crystal	system	functional	remark	result
conversion of adsorbed Ru(acac)3 into adsorbed Ru(CH<sub>3</sub>C(O)CHC(CH<sub>2</sub>)O)(acac)2 plus adsorbed H on Ru(0001) covered beforehand with 13.2 Al per nm²	1.59 nm² cell, acac: acetylacetonate	harmonic transition-state theory on RPBE//rev-vdW-DF2	the surface itself rearranges; the search may have missed a lower arrangement of the layer; may be too fast, as any rise to the separated fragments isn't counted	log10 of the reaction probability per gas-surface collision at 300 °C -26.9
reaction CH3OH* → CH3* + OH* on Rh(211) precovered with 1.7 hfac per nm²	1.78 nm² cell, hfac: hexafluoroacetylacetonate	harmonic transition-state theory on r2SCAN+rVV10//rev-vdW-DF2	the same calculation in rev-vdW-DF2 missed its lab check on clean surfaces' barriers; the layer has a lower arrangement that the search missed; the search may have missed a lower arrangement of the layer; any barrier to entering the layer is left out; the slab's lower magnetic state isn't used	log10(reaction probability per collision from the gas) at 300 °C, site blocking by the layer ignored -4.3
reaction MoHCp(CO)3* → MoCp(CO)3* + H* on Mo(110) precovered with 1.7 (Cp) per nm²	supercell area of 1.75 nm²	harmonic transition-state theory on rev-vdW-DF2	this method missed its lab check on clean surfaces' barriers; may be too fast, as any rise to the separated fragments isn't counted	log10(reaction probability per collision from the gas) at 300 °C, site blocking by the layer ignored 0.0
bond-breaking step HCOOH* → CHOH* + oxygen adatom on iridium (211) with a preadsorbed CH<sub>2</sub>CHCH<sub>2</sub> density of 1.8 nm⁻²	supercell area of 1.09 nm²	harmonic transition-state theory on r2SCAN+rVV10//rev-vdW-DF2	the same calculation in rev-vdW-DF2 missed its lab check on clean surfaces' barriers; any barrier to entering the layer is left out	log10(reaction probability per collision from the gas) at 300 °C, site blocking by the layer ignored -0.4